Computed values

atomic I adsorbed on Si-terminated TaSi2(10-12) precovered with 9.2 Cl per nm², 1.53 nm² cell / rev-vdW-DF2 (remark: the surface itself rearranges; the layer has a lower arrangement that the search missed; may include a further rebuilding of the surface; the layer is metastable) / net Bader charge on the adsorbate -0.34 e / work function change on adsorption 0.00 eV / highest harmonic wavenumber of the adsorbate 123 cm-1
atomic H adsorbed on Al/Co-terminated CoAl(110) precovered with 3.3 PF3 per nm², 0.91 nm² cell / rev-vdW-DF2 / net Bader charge on the adsorbate -0.40 e / work function change on adsorption -0.02 eV / highest harmonic wavenumber of the adsorbate 1151 cm-1
Ru(EtCp)(dmpd) adsorbed on Ru(10-15) precovered with 5.9 CO per nm², 1.69 nm² cell, dmpd: 2,4-dimethylpentadienyl / rev-vdW-DF2 / net Bader charge on the adsorbate -0.33 e / work function change on adsorption -1.38 eV / highest harmonic wavenumber of the adsorbate 3144 cm-1